Q: What does rev-vdW-DF2 give for CoH(PF3)4 on Co/Si-terminated CoSi(100) in the presence of preadsorbed iodine (3.8 × 10¹⁴ atoms/cm²) (in-plane cell area 1.56 nm²) (remark: the search may have missed a lower arrangement of the layer)?
A: The longest Co-P bond length in the adsorbate is 2.08 Å, the longest F-P bond length in the adsorbate is 1.60 Å and the Co–H bond length in the adsorbate is 1.50 Å.